Calculated properties

| formula | symmetry | case | method | remark | formation energy [eV] |
|---|---|---|---|---|---|
| Rb₄TlF₅ | I4, tetragonal | neutral point defect V_Tl, pure-element reservoirs, 40-atom supercell | WC | doubtful: it includes the strain energy of another functional's geometry | 1.93 |
| ZrIrAs | Imm2, orthorhombic | neutral point defect Asᵢ, pure-element reservoirs, 24-atom supercell | revTPSS | doubtful: it includes the strain energy of another functional's geometry | 2.19 |